Task: estimate the binary-encounter-Bethe (BEB) theory on Hartree-Fock orbitals with an ωB97M-V threshold result for gaseous GeF(NH2)2 (name: diamidofluorogermanium) (remark: not checked against measurements).
Answer: Maxwellian electron-impact ionization rate coefficient at T_e = 2 eV 2.2e-16 m³/s, Maxwellian electron-impact ionization rate coefficient at T_e = 3 eV 1.6e-15 m³/s, Maxwellian electron-impact ionization rate coefficient at T_e = 5 eV 1e-14 m³/s and Maxwellian electron-impact ionization rate coefficient at T_e = 10 eV 5.4e-14 m³/s

Task: estimate the r²SCAN + T-matrix and Boltzmann transport result for Ge on As's site in zinc-blende AlAs (space group F-43m) (charge -1, no free-carrier scattering) (remark: this method missed its lab check on dopants that give free carriers; the defect's scattering is probably a little low; the change in the bonds probably reaches beyond the atoms calculated).
Answer: 300 K lattice thermal conductivity at a defect density of 1E17 cm-3 100 W/m-K, lattice thermal conductivity at 300 K for a defect concentration of 1 × 10¹⁸ cm⁻³ 100 W/m-K, phonon contribution to the thermal conductivity at 300 K with 1 × 10¹⁹ defects per cm³ 98.0 W/m-K, lattice thermal conductivity at 300 K for a defect concentration of 1 × 10²⁰ cm⁻³ 83.0 W/m-K and lattice thermal conductivity κ_L (300 K, 1e21 defects/cm³) 48.1 W/m-K

Task: estimate the PBE0-D3(BJ)//ωB97X-D3(BJ) result for gaseous SnMe2(CF3) (name: dimethyl(trifluoromethyl)tin) (remark: not checked against measurements).
Answer: vertical ionization potential 8.07 eV, adiabatic ionisation potential (AIP) 7.10 eV, vertical electron affinity 1.54 eV, electron affinity (adiabatic) 2.22 eV and VDE of the anion 2.69 eV

Task: estimate the PBE0-D3(BJ)//ωB97X-D3(BJ) result for Cl⁻ formation from gaseous Mo(CF3)Cl5 by electron-induced ion-pair dissociation, leaving a rearranged Mo(CF3)Cl4⁺ fragment (remark: not checked against measurements).
Answer: 0 K thermochemical threshold energy 6.20 eV